According to TASK, Na interstitial near the SiO2/Si3N4 interface (4.4 Å from interface 2 in a-Si3N4, bonded to 4 N for q = +1 and to 4 N for q = -1) (remark: one site in one model; a metastable level in HSE06; the same calculation in HSE06 missed its lab check) has a Fermi level above the amorphous Si3N4 VBM at which charge states +1 and 0 have equal formation energy of 2.55 eV and a Fermi level above the amorphous Si3N4 VBM at which charge states 0 and -1 have equal formation energy of 1.00 eV.